Simulation summary

rev-vdW-DF2 gives the bond-breaking step RuOF* → RuO* + F* on boron-precovered ruthenium (0001), 23.6 B nm⁻² (1.02 nm² surface supercell) (remark: this method puts whole depositions too far uphill; a pose with a barely broken bond is lower; an adsorbed state may be short-lived; the surface itself rearranges; the layer rearranges into a lower form than its reference; the layer has a lower arrangement that the search missed; the search may have missed a lower arrangement of the layer) a Δ$_{r}$E for separately adsorbed species of -0.75 eV.
RPBE//rev-vdW-DF2 gives the reaction IrF2* + H* → IrF* + HF* on Ir(211) precovered with 3.7 N per nm² (1.09 nm² surface supercell) (remark: this method puts whole depositions too far uphill; an adsorbed state may be short-lived) a Δ$_{r}$E for separately adsorbed species of -0.55 eV.
r2SCAN+rVV10//rev-vdW-DF2 gives the reaction Al(iPr-amd)Cl2* → Al(iPr-amd)Cl* + Cl* on Al-terminated θ-CuAl2(001) (iPr-amd: N,N'-diisopropylacetamidinate) (remark: this method puts whole depositions too far uphill) a Δ$_{r}$E for separately adsorbed species of 0.17 eV.
r2SCAN+rVV10 gives the reaction O-SiH2(NHtBu)* + H2O → O-SiH2(OH)* + tBuNH2 (co-reactant's ligand exchange; following O-H* + SiH2(NHtBu)2 → O-SiH2(NHtBu)* + tBuNH2; the grafted Si is bonded to one O of the surface) on a-SiO$_{2}$ with 4.1 OH/nm² (surface cell area 1.45 nm²) (remark: not checked against measurements; one patch of a glass that a learned potential made; the by-product is still bonded) an energy of the adsorbed products relative to the separated reactants, before desorption of -0.45 eV and an E$_{des}$ of the gaseous product of 0.22 eV.